Computed values

## Ca2Si (P4/n)
r2SCAN+rVV10 results
density: 2.02 g/cm³
energy above competing phases: 50 meV/atom
cohesive energy: 3.59 eV/atom
lab value: Ca2Si (Pnma): density 2.12 g/cm³ (X-ray)

## Mg2SiO4 (P4122)
r²SCAN results
density: 3.50 g/cm³
cohesive energy: 5.75 eV/atom
lab value: Mg2SiO4 (forsterite (olivine type), Pnma): density 3.2136 g/cm³ (298 K, X-ray density, X-ray diffraction)

## WNi3P4 (Pmmn), no spin
r2SCAN+rVV10 results
density: 7.71 g/cm³
cohesive energy: 5.00 eV/atom
states at Fermi level: 0.449 per eV per atom

## MnNbN (P4/nmm)
r²SCAN results
density: 7.66 g/cm³
energy above competing phases: 85 meV/atom
cohesive energy: 5.62 eV/atom
states at Fermi level: 0.47 per eV per atom

## L12 Mn3Sb (Pm-3m)
r²SCAN results
volume: 16.3 Å³/atom

## Al2SiTe (I-42d), (102) surface plane
r2SCAN+rVV10 results
surface energy: 0.88 J/m2

## CuInO (P3)
r²SCAN results
volume: 13.6 Å³/atom

## PrCuO3 (Pnma)
r2SCAN+U results
shear modulus: 53 GPa
Young's modulus: 138 GPa